Calculated properties

## Mn2GeO6 (P42/mnm), element: Mn
PBEsol+U+V results
mean U by linear response: 7.68 eV
mean V to the ligands by linear response: 1.31 eV
d share of the valence-band top by PBEsol+U+V: 0.00 %

## Ac2AlVO6 (I4/mmm), element: V
PBEsol+U+V results
mean U by linear response: 5.88 eV
mean V to the ligands by linear response: 0.83 eV
d share of the valence-band top by PBEsol+U+V: 46 %

## Mn2TiO5 (Cmcm), element: Mn
PBEsol+U+V results
mean U by linear response: 7.12 eV
mean V to the ligands by linear response: 1.19 eV
d share of the valence-band top by PBEsol+U+V: 20 %

## YNiWO6 (Pna21), element: Ni
PBEsol+U+V results
mean U by linear response: 10.11 eV
mean V to the ligands by linear response: 1.48 eV
d share of the valence-band top by PBEsol+U+V: 6 %

## Mo2O3 (molybdenum sesquioxide) (R-3c), element: Mo
PBEsol+U+V results
mean U by linear response: 4.56 eV
mean V to the ligands by linear response: 0.95 eV
d share of the valence-band top by PBEsol+U+V: 63 %

## ZnV3O8 (Iba2), element: V
PBEsol+U+V results
mean U by linear response: 6.68 eV
mean V to the ligands by linear response: 1.43 eV
d share of the valence-band top by PBEsol+U+V: 10 %

## NbReO6 (P-1), element: Re
PBEsol+U+V results
mean U by linear response: 4.18 eV
mean V to the ligands by linear response: 0.93 eV
d share of the valence-band top by PBEsol+U+V: 1 %

## Al2WO6 (Pbcn), element: W
PBEsol+U+V results
mean U by linear response: 3.91 eV
mean V to the ligands by linear response: 0.91 eV
d share of the valence-band top by PBEsol+U+V: 1 %